Calculated properties

Anti-site disordering in Mo<sub>3</sub>Al in Pm-3n (degree of long-range order η = 0.89, 1 for perfect order, 0 for a random alloy, no lattice vibrations, isotropic average) was studied in LDA + Kubo-Greenwood on PBEsol geometries (remark: not checked against measurements), where its residual resistivity equals 103 μΩ cm.
Within ωB97X-D3(BJ), the saddle point for the gas-phase Ga(CH<sub>3</sub>)<sub>3</sub> + SiHCl<sub>3</sub> → Ga(SiCl<sub>3</sub>)(CH<sub>3</sub>)<sub>2</sub> + CH<sub>4</sub> silylation reaction (on the S = 0 spin surface) is found to have a H-C distance (forming bond) of 1.53 Å and a H-C Mayer bond order (forming bond) of 0.32.
the gas-phase dissociative electron attachment e⁻ + Hdmpd → (CH3)2CCHCCH2 + CH3⁻ (parent molecule: 2,4-dimethyl-1,3-pentadiene) was studied in PBE0-D3(BJ)//ωB97X-D3(BJ) (remark: not checked against measurements), where its thermochemical threshold energy at 0 K equals 3.58 eV.
A nearest-neighbor C<sub>i</sub>–H<sub>i</sub> pair in diamond cubic elemental silicon in Fd-3m (most favourable atomic arrangement for each defect charge) was studied in HSE06, where its lowest principal value of the elastic dipole (positive if it expands the crystal) (charge 0) equals -4.1 eV, its middle principal value of the elastic dipole (positive if it expands the crystal) (charge 0) equals 5.5 eV and its highest principal value of the elastic dipole (positive if it expands the crystal) (charge 0) equals 15.2 eV.
Ru(C2H4)Cp(CO)2 adsorbed on Ru(10-11) was studied in rev-vdW-DF2 (remark: a ligand is bound by another atom than usual; some starts fell apart, so it may be short-lived), where its longest C-O bond length within the adsorbate equals 1.25 Å.
The etch step (*O)2ZrF2 + HF(g) + H2O(g) → (*O)ZrF3···*OH + H2O(g) (HF adding across the Zr-O back bond, with H2O as the proton's relay; once the site has reacted with 1 HF; Zr in place of the reacting Si atom; the site also has a dative bond to *OH) on α-cristobalite SiO<sub>2</sub>(101) at a single-silanol coverage of 4.9 groups/nm² (1.63 nm² surface cell) was studied in r²SCAN+rVV10 (remark: this method missed its lab check on barriers; the product is barely a minimum), where its reverse barrier (from the adsorbed products) equals 0.03 eV.
Within ωB97M-V//ωB97X-D3(BJ), the gas-phase dissociative electron attachment e⁻ + CoOCl → CoCl + O⁻ (remark: not checked against measurements; unsure, as CCSD(T) disagrees) is found to have a thermochemical threshold energy at 0 K of 2.39 eV.
An O atom (bonded to 2 In and 2 Ga at 1.93 to 2.22 Å) in a-InGaZnO (In:Ga:Zn = 10:1:1) (undefected host, quenched structure no. 3) was studied in r²SCAN with semicore states (remark: such values missed their lab check; a learned potential made the glass; the sign means little, as η is near 1), where its quadrupole coupling C_Q of ¹⁷O equals 1.43 MHz.
Within DD-r²SCAN, a nearest-neighbor F<sub>C</sub>–V<sub>Si</sub> pair in 4H-carborundum (on the hexagonal site of C and the quasi-cubic site of Si, magnetic moment 0 μB at charge -1 and 1 μB at charge -2, metastable configuration at charge -2) (remark: a lower electronic state was found; such values missed their lab check) is found to have a relaxation energy (charge -1, from the geometry of charge -2) of 0.76 eV, a Huang Rhys factor (charge -1, from the geometry of charge -2) of 16, an effective phonon energy (charge -1, along the -1/-2 configuration coordinate) of 44 meV, a relaxation energy (charge -2, from the geometry of charge -1) of 0.52 eV, a Huang Rhys factor (charge -2, from the geometry of charge -1) of 11 and an effective phonon energy (charge -2, along the -1/-2 configuration coordinate) of 40 meV.
Within LAK on r²SCAN geometries, a Ga atom (bonded to 4 O at 1.82 to 1.87 Å) (the higher in coupling of 2 such) in low-density a-InGaZnO<sub>4</sub> model with ρ = 5.53 g·cm⁻³ (undefected host, quenched structure no. 8) (remark: such values missed their lab check; a learned potential made the glass) is found to have a quadrupole coupling C_Q of ⁷¹Ga of 14.9 MHz.
HfCl<sub>2</sub>(ads) → HfCl(ads) + Cl(ads) on HfN(100) with mixed Hf/N termination was studied in rev-vdW-DF2 (remark: this method missed its lab check), where its activation barrier from the adsorbed reactant equals 1.28 eV.
Within DD-r²SCAN, a nearest-neighbor Ge<sub>Si</sub>–V<sub>N</sub> pair in beta-trisilicon tetranitride (3-fold Si-coordinated N site, mean distance 1.74 Å, total magnetic moment 1 μB for q = -2 and 0 μB for q = -3, metastable configuration for q = -3) is found to have a transition level above valence band (-2/-3) of 5.54 eV and a transition level below conduction band (-2/-3) of 1.41 eV.
Within r²SCAN, an O atom (bonded to 2 In and 1 Ga at 1.83 to 2.16 Å) (the higher in coupling of 2 such) in a-In-Ga-O (cation ratio In:Ga = 3:1) (undefected host, quenched structure no. 4) (remark: such values missed their lab check; a learned potential made the glass) is found to have a quadrupole coupling C_Q of ¹⁷O of 5.61 MHz and a field-gradient asymmetry η of 0.64.
A Cl atom (in ClMoO2; bonded to Mo) of the adsorbed product of the step MoO2Cl2 → MoO2Cl* + Cl* on pristine (-111) facet of m-HfO<sub>2</sub> (surface concentration Γ = 0.76 nm⁻²) was studied in HSE06 ΔSCF on r²SCAN+rVV10 geometries (remark: its lab check passed, but had no case like this; the product may have lower forms), where its core-level Cl 2p3/2 binding energy (from the vacuum level of the adsorbate-free surface, calibrated to one measured line) equals 205.02 eV.
the aqueous cleavage of the Si-O bond of Si(OH)F2-OSiH3 (a cluster model of SiO2) by F⁻ (2 further explicit waters, etchant at 1 mol/L, associative path) was studied in ωB97M-V/C-PCM//B3LYP-D4 (remark: this method missed its lab check), where its Gibbs energy barrier at 25 °C (largest rise from the reactants or any minimum reached first) equals 78.3 kJ/mol and its log10 of the Eyring rate per bond in s⁻¹ (25 °C, 1 mol/L of etchant) equals -0.9.
wurtzite AlN containing 33.3 at.% indium relative to total cations (zero external stress, random alloy modelled by one Al<sub>32</sub>In<sub>16</sub>N<sub>48</sub> SQS) was studied in r²SCAN+rVV10, where its effective coordination number of Al equals 4.0, its mean bond length of Al equals 1.909 Å, its effective coordination number of In equals 4.0, its mean bond length of In equals 2.128 Å, its effective coordination number of N equals 3.7 and its mean bond length of N equals 1.951 Å.